compound & space group & case & method & remark & highest-frequency Γ mode without LO–TO splitting [cm^-1] \\
\hline
tetragonal ZnMgO$_2$ & P4/mmm, tetragonal & -3% uniaxial strain along [110] & PBEsol & without LO-TO splitting & 492 \\